DFT results

Al4NiMn3 [#123] | r²SCAN | C_abs/V of a small sphere in water (400–700 nm): 17 μm²/μm³ | C_abs/V of a small sphere in water (700–1350 nm): 5.4 μm²/μm³
Mo [Pm-3n] | r²SCAN | C_abs/V of a small sphere in water (400–700 nm): 9.3 μm²/μm³ | C_abs/V of a small sphere in water (700–1350 nm): 2.5 μm²/μm³
Y5Si3 [#193] | r²SCAN | C_abs/V of a small sphere in water (400–700 nm): 16 μm²/μm³ | C_abs/V of a small sphere in water (700–1350 nm): 4.7 μm²/μm³
Ta3Pt5 [P4/mmm] | r²SCAN | C_abs/V of a small sphere in water (400–700 nm): 6.5 μm²/μm³ | C_abs/V of a small sphere in water (700–1350 nm): 5.4 μm²/μm³
SnZr3CN [#164] | r²SCAN | C_abs/V of a small sphere in water (400–700 nm): 16 μm²/μm³ | C_abs/V of a small sphere in water (700–1350 nm): 4.8 μm²/μm³
Sr2Au2Zn [C2/m] | r²SCAN | C_abs/V of a small sphere in water (400–700 nm): 30 μm²/μm³ | C_abs/V of a small sphere in water (700–1350 nm): 6.0 μm²/μm³
Ga2La2Ge [#12] | r²SCAN | C_abs/V of a small sphere in water (400–700 nm): 15 μm²/μm³ | C_abs/V of a small sphere in water (700–1350 nm): 5.9 μm²/μm³
Y3PdAu2 [P4/mmm] | r²SCAN | C_abs/V of a small sphere in water (400–700 nm): 33 μm²/μm³ | C_abs/V of a small sphere in water (700–1350 nm): 5.5 μm²/μm³
MgZrCoNi [F-43m] | r²SCAN | C_abs/V of a small sphere in water (400–700 nm): 15 μm²/μm³ | C_abs/V of a small sphere in water (700–1350 nm): 5.7 μm²/μm³
PtLa [#62] | r²SCAN | C_abs/V of a small sphere in water (400–700 nm): 14 μm²/μm³ | C_abs/V of a small sphere in water (700–1350 nm): 8.7 μm²/μm³
LaRhCu4 [Cmmm] | r²SCAN | C_abs/V of a small sphere in water (400–700 nm): 16 μm²/μm³ | C_abs/V of a small sphere in water (700–1350 nm): 4.1 μm²/μm³
ordered ScTe0.25Se0.75 [#47] | r²SCAN | C_abs/V of a small sphere in water (400–700 nm): 30 μm²/μm³ | C_abs/V of a small sphere in water (700–1350 nm): 13 μm²/μm³
YbCdO2H2Br2 [#156] | r2SCAN+rVV10 | C_abs/V of a small sphere in water (400–700 nm): 4.8 μm²/μm³ | C_abs/V of a small sphere in water (700–1350 nm): 2.8 μm²/μm³
AlCrMn2 [#225] | r²SCAN | C_abs/V of a small sphere in water (400–700 nm): 13 μm²/μm³ | C_abs/V of a small sphere in water (700–1350 nm): 5.9 μm²/μm³
Ni16Mn6P7 [#225] | r²SCAN | C_abs/V of a small sphere in water (400–700 nm): 15 μm²/μm³ | C_abs/V of a small sphere in water (700–1350 nm): 4.5 μm²/μm³
La8As3PSe4 [#166] | r2SCAN+rVV10 | C_abs/V of a small sphere in water (400–700 nm): 8.8 μm²/μm³ | C_abs/V of a small sphere in water (700–1350 nm): 23 μm²/μm³
Bi2RhMg6 [#71] | r2SCAN+rVV10 | C_abs/V of a small sphere in water (400–700 nm): 13 μm²/μm³ | C_abs/V of a small sphere in water (700–1350 nm): 9.5 μm²/μm³
GaPd6Mg5 [#71] | r²SCAN | C_abs/V of a small sphere in water (400–700 nm): 35 μm²/μm³ | C_abs/V of a small sphere in water (700–1350 nm): 2.6 μm²/μm³
SnHfAg2 [#123] | r²SCAN | C_abs/V of a small sphere in water (400–700 nm): 14 μm²/μm³ | C_abs/V of a small sphere in water (700–1350 nm): 7.1 μm²/μm³
CuCoP [#129] | r²SCAN | C_abs/V of a small sphere in water (400–700 nm): 19 μm²/μm³ | C_abs/V of a small sphere in water (700–1350 nm): 5.8 μm²/μm³
Ca2Au3Zn [Cm] | r²SCAN | C_abs/V of a small sphere in water (400–700 nm): 23 μm²/μm³ | C_abs/V of a small sphere in water (700–1350 nm): 8.1 μm²/μm³
Sn6Ni4Mg [#121] | r²SCAN | C_abs/V of a small sphere in water (400–700 nm): 14 μm²/μm³ | C_abs/V of a small sphere in water (700–1350 nm): 5.9 μm²/μm³
Ir2Mg2P [#127] | r²SCAN | C_abs/V of a small sphere in water (400–700 nm): 18 μm²/μm³ | C_abs/V of a small sphere in water (700–1350 nm): 8.3 μm²/μm³
Ga3Au2Ag3 [#63] | r²SCAN | C_abs/V of a small sphere in water (400–700 nm): 14 μm²/μm³ | C_abs/V of a small sphere in water (700–1350 nm): 2.7 μm²/μm³